Within r2SCAN+rVV10, antiperovskite Sc3InC is found to have a net magnetization of 0.00 μB/atom.